First-principles data

| formula | space group | case | theory | remark | result |
|---|---|---|---|---|---|
| C3H6N8 | P-1 | - | r2SCAN+D3(BJ) | doubtful | harmonic mean of the directional hole effective masses 2.778 m_0 |
| In₂Te₂ClBr | Cm | - | r2SCAN+D3(BJ) | - | harmonic mean of the directional hole effective masses 1.272 m_0 |
| LaTiNO₂ | I2₁2₁2₁ | under biaxial strain of +3% in the (001) plane | r2SCAN+rVV10 | - | harmonic mean of the directional hole effective masses 1.051 m_0; E(ε) − E(0) 25.97 meV per atom; avg. in-plane stress (+ = tension) 11.12 GPa |
| MgSnP2O8 | C2/m | +1% biaxial strain in the (010) plane | r2SCAN | doubtful | harmonic mean of the directional hole effective masses 2.062 m_0 |
| Ca3HfTiO7 | I4mm | at 16 GPa | r2SCAN | - | harmonic mean of the directional hole effective masses 1.305 m_0 |
| Sn₂S₃Se | P-1 | under biaxial strain of -3.6% in the (001) plane | LDA | doubtful: the gap is so narrow that the bands may be inverted | harmonic mean of the directional hole effective masses 0.573 m_0 |
| Bi₂TaNbO₈ | P2/c | - | r2SCAN | - | harmonic mean of the directional hole effective masses 0.691 m_0 |
| HP-clinoenstatite MgSiO₃ | - | under biaxial strain of +2% in the (100) plane | WC | doubtful | harmonic mean of the directional hole effective masses 2.843 m_0 |